Simulation summary

r²SCAN gives orthorhombic intermetallic SrNiAuZn2 (Cmcm, No. 63) (remark: doubtful) a mean density of states in a window of roughly ±0.2 eV centred on E_F of 0.522 states/eV per atom. r²SCAN gives cubic intermetallic Co7Cu (Fm-3m, No. 225) (remark: doubtful) a mean density of states in a window of roughly ±0.2 eV centred on E_F of 0.875 states/eV per atom. r²SCAN predicts that hexagonal intermetallic In2Bi (P6_3/mmc, No. 194) has a mean density of states in a window of roughly ±0.2 eV centred on E_F of 0.376 states/eV per atom. MS-PBEl gives VW (Fd-3m) (+1.5% biaxial strain in the (111) plane) a mean density of states in a window of roughly ±0.2 eV centred on E_F of 0.893 states/eV per atom and a mean carrier speed at the Fermi energy of 5.128 10⁵ m/s. GGA-PBEsol predicts that hexagonal intermetallic Zr3PtCu2Zn3 (P-62m, No. 189) has a mean density of states in a window of roughly ±0.2 eV centred on E_F of 0.854 states/eV per atom. mBEEF gives tetragonal perovskite SrNbO3 (I4/mcm, No. 140) a mean density of states in a window of roughly ±0.2 eV centred on E_F of 0.268 states/eV per atom. r²SCAN gives cubic intermetallic TaRhNi4 (F-43m, No. 216) ((001)-plane biaxial strain: +1.5%, cell clamped out of plane) a mean density of states in a window of roughly ±0.2 eV centred on E_F of 1.073 states/eV per atom and an average in-plane stress (tensile positive) of 8.236 GPa. LDA predicts that tetragonal intermetallic Ti2Nb2Ru (I4/mmm, No. 139) has a mean density of states in a window of roughly ±0.2 eV centred on E_F of 1.038 states/eV per atom. GGA-PBEsol predicts that monoclinic NiTi ([100], [010] shear strain component = +1.2%) (remark: doubtful: it relaxed to a cell whose proportions differ from the given one's by over 8%) has a mean density of states in a window of roughly ±0.2 eV centred on E_F of 0.690 states/eV per atom, a mean carrier speed at the Fermi energy of 2.081 10⁵ m/s, an energy difference ΔE with respect to the unstrained lattice of 0.561 meV per atom and a shear stress σ_s of 1.113 GPa. r2SCAN+rVV10+SOC predicts that orthorhombic intermetallic Au3In (Pmm2, No. 25) has a mean density of states in a window of roughly ±0.2 eV centred on E_F of 0.270 states/eV per atom and a mean carrier speed at the Fermi energy of 11.74 10⁵ m/s. HSE gives Ti4InMgC2 (P-6m2) a mean density of states in a window of roughly ±0.2 eV centred on E_F of 0.368 states/eV per atom. LDA gives LaScNi2Sn2 (P-3m1) (at 3 GPa) a mean density of states in a window of roughly ±0.2 eV centred on E_F of 0.496 states/eV per atom.